Calculated properties

Task: estimate the MACE-MPA-0 (machine-learned potential) result for IrAl2 in P4/mmm, no. 123.
Answer: lowest ω_opt(Γ) (< 0 if imaginary) 161.8 cm⁻¹

Q: What does DFT-PBE give for cubic barium fluoride?
A: The lowest ω_opt(Γ) (< 0 if imaginary) is 166.4 cm⁻¹ and the ε∞ (isotropic average) is 2.329.
When it is measured, the electronic permittivity is 2.15 (fluorite, 298 K).